We ran transition-state theory on HSE06-D3(BJ)//r2SCAN+rVV10 with a ωB97M-V cluster correction on the etch step (*O)2(*SiF)SiF + HF(g) → (*O)(*SiF)SiF2 + *OH (HF breaking the Si-O back bond; O inserted in two of its back bonds) on (2×1)-reconstructed Si(100) surface with each dimer atom capped by a single F (cell area 1.18 nm²) (remark: r2SCAN+rVV10 missed its lab check on barriers) and found that its log10 of the rate of crossing the barrier in s⁻¹ (from the gas at 1 Torr, per free site, 25 °C) is -7.8, its log10 of the rate of crossing the barrier in s⁻¹ (from the gas at 1 Torr, per free site, 250 °C) is -3.4, its log10 of the rate of crossing the barrier in s⁻¹ (from the gas at 1 Torr, per free site, 600 °C) is -1.0, its log10 of the rate constant of crossing the barrier in s⁻¹ (from the adsorbed state, 25 °C) is -1.8 and its log10 of the rate constant of crossing the barrier in s⁻¹ (from the adsorbed state, 250 °C) is 4.1. We ran transition-state theory on ωB97M-V//r2SCAN+rVV10 with a CCSD(T) cluster correction on the reaction O-H* + SiH4 → O-SiH3* + H2 (first ligand exchange) on α-cristobalite SiO₂(101) with single silanols (one OH per surface Si) at 4.9 per nm² (1.63 nm² supercell) (remark: r2SCAN+rVV10 missed its lab check on barriers) and found that its log10 of the rate of crossing the barrier in s⁻¹ (from the gas at 1 Torr, per free site, 100 °C) is -18.7, its log10 of the rate of crossing the barrier in s⁻¹ (from the gas at 1 Torr, per free site, 200 °C) is -14.2, its log10 of the rate of crossing the barrier in s⁻¹ (from the gas at 1 Torr, per free site, 300 °C) is -11.3, its log10 of the rate of crossing the barrier in s⁻¹ (from the gas at 1 Torr, per free site, 400 °C) is -9.3, its log10 of the rate constant of crossing the barrier in s⁻¹ (from the adsorbed state, 100 °C) is -12.4 and its log10 of the rate constant of crossing the barrier in s⁻¹ (from the adsorbed state, 200 °C) is -7.5.